{"formula": "LuV₀.₅As₀.₅O₄", "sg": "I4₁/amd", "case": "chemically disordered alloy", "xc": "r2SCAN meta-GGA", "volume [Å³ per atom]": 12.7}